Simulation summary

crystal  symmetry  case  functional  remark  900 K Seebeck coefficient when doped to 1e+18 carriers per cubic centimeter [μV/K]  900 K Seebeck coefficient when doped to 1e+19 carriers per cubic centimeter [μV/K]  900 K Seebeck coefficient when doped to 1e+20 carriers per cubic centimeter [μV/K]  900 K Seebeck coefficient when doped to 1e+21 carriers per cubic centimeter [μV/K]
PtGe2Te2Se2  C2/m  holes  r2SCAN+SOC  The undoped crystal's own electrons and holes change the coefficient by 10 μV/K or more up to 10¹⁸ per cm³ at 300 K, up to 10¹⁹ at 600 K and up to 10²⁰ at 900 K, and the second set's often at heavier doping and lower temperature too. Those values, of which some even have their sign reversed, hang on the gap, and on giving electrons and holes the same relaxation time. r2SCAN usually makes a gap too narrow. HSE06 gives these bands a gap of 0.40 eV  -21  13  186  97